Computed values

Within PET-OMat-S (machine-learned potential), a neutral Zr vacancy defect (v$_\text{Zr}$) in TaZrCu intermetallic (I4mm) (27-atom simulation cell, with respect to the elemental phases) is found to have an E$_{form}$ of 1.91 eV.
A neutral F interstitial in In2AlP3 (P3m1) (24-atom cell, from the pure elements) was studied in PBEsol+D3(BJ) (remark: doubtful: it includes the strain energy of another functional's geometry), where its E$_{form}$ equals -2.62 eV.
Within PBE0@PBE, a Hg1 Mg1 Se1 Te1(11$\bar{2}$0) slab (R3m) (d$_{slab}$ = 13.5 Å) is found to have an ionization energy of 6.07 eV.
Within DFT (PBE), a Bi2 O2 Se1(100) slab (I4/mmm) (d$_{slab}$ = 7.9 Å) is found to have a surface formation energy of 0.39 J/m².
Within r2SCAN meta-GGA, FeMn intermetallic (Pm$\bar{3}$m) (remark: doubtful: the cells may differ in a second way, such as a distortion that only some of them made, so their differences needn't come from the stated change) is found to have a N(E) within ~0.2 eV of E$_{F}$ of 1.178 states/eV per atom.
ordered WS$_{0.5}$Se$_{1.5}$ (Pmc2$_{1}$) was studied in optB88-vdW (remark: doubtful), where its conduction-band effective mass equals 0.51 mₑ.
Within DFT (PBEsol), NiCu$_{2}$ intermetallic (Immm) is found to have a ΔE$_{f}$ of 0.02 eV per atom.
Within DFT-LDA, C1 N3 Ti4 (Pm$\bar{3}$m) is found to have a N(E) within ~0.4 eV of E$_{F}$ of 0.360 states/eV per atom.
Within DFT (PBEsol), an ordered Sn$_{0.25}$Si$_{0.75}$(100) slab (Pmma) (H-terminated 5.9 Å slab) is found to have an ionization energy of 4.76 eV.
Within r2SCAN meta-GGA, the zinc hafnium tin oxide Zn$_{4}$HfSnO$_{8}$ (F$\bar{4}$3m) (remark: doubtful: it includes the strain energy of another functional's geometry) is found to have a ΔE$_{f}$ of -2.05 eV per atom.
A (110) thin film of Li (~10 Å thick, outermost Li replaced by Pb) was studied in DFT (PBEsol), where its calculated energy band gap equals 0.00 eV.
A (100) thin film of ordered PtGe$_{0.5}$Si$_{0.5}$ (~8 Å thick ({110} of the parent tetragonal lattice), outermost Ge replaced by Sn) was studied in DFT (PBE), where its N(E) within ~0.2 eV of E$_{F}$ equals 0.364 states/eV per atom.